PBEsol predicts that gadolinium gallium oxide (Gd<sub>3</sub>GaO) (#221) (under uniaxial strain of -3.6% in the [001] direction) (remark: not the ground state; without LO-TO splitting) has an ω<sub>max</sub>(Γ) of 497 1/cm.
r2SCAN gives TiRuNiAl (F-43m) (remark: without LO-TO splitting) an ω<sub>max</sub>(Γ) of 328 1/cm.
PBE0 predicts that barium calcium mercury antimonide (BaCaHgSb<sub>2</sub>) (#36) has a computed minimum direct band gap of 1.201 eV.
r2SCAN predicts that scandium aluminum nitride (ScAl<sub>5</sub>N<sub>6</sub>) (#157) has a formation energy per atom of -1.70 eV/atom.
r2SCAN gives MgZnPb2As4 (I-4) (-1.2% uniaxial strain along [100]) an elastic strain energy of 0.469 meV atom⁻¹ and a σ (uniaxial, tension positive) of -0.453 GPa.
LDA predicts that mercury lead selenide (HgPbSe<sub>2</sub>) (#115) (under biaxial strain of +1% in the (110) plane) has a volume per atom of 32.4 Å³/atom.
HSEsol gives AuB (P4/nmm) a computed energy gap of 0.00 eV.
PBEsol predicts that CdMg<sub>3</sub>ZnSTe<sub>4</sub> (#8) has a computed energy gap of 1.37 eV.
r²SCAN0 predicts that Cd5HgTe6 (P31m) has a computed energy gap of 2.22 eV.
r2SCAN gives HfGeO<sub>4</sub> (#141) a formation energy per atom of -2.88 eV/atom.
MACE-MPA-0 (machine-learned potential) predicts that SnGe9 (I-4m2) has a volume per atom of 24.4 Å³/atom.
r2SCAN gives aluminum antimonide (AlSb) (#136) (under uniaxial strain of -1.5% in the [110] direction) an elastic strain energy of 1.113 meV atom⁻¹ and a σ (uniaxial, tension positive) of -0.752 GPa.
r2SCAN predicts that ZrTiTa<sub>2</sub>Mo<sub>6</sub> intermetallic (#38) (under biaxial strain of -0.5% in the (001) plane) has an electronic DOS in a window of about ±0.2 eV centered on the Fermi energy of 0.822 states/eV per atom, an elastic strain energy of 0.805 meV atom⁻¹ and an average in-plane normal stress (+ tensile, − compressive) of -1.558 GPa.
PBEsol gives SrCuIn<sub>3</sub> intermetallic (#107) (with the lattice vectors of LaCuIn<sub>3</sub>) a 300 K lattice-scattering resistivity in the basal plane of 10.26 μΩ cm, a ρ<sub>c</sub> (phonon-limited, 300 K) of 11.26 μΩ cm, an electron-phonon coupling parameter of 0.331 and an electron mean free path at 300 K of 13.05 nm.
PBEsol+D3(BJ) predicts that sodium lithium silver phosphide (NaLiAgP) (#216) has a formation energy per atom of -0.35 eV/atom.
EAM (force field) gives Fe<sub>2</sub>Pd<sub>4</sub>CuPt intermetallic (#65) (pressurized to 12 GPa) a volume per atom of 12.8 Å³/atom.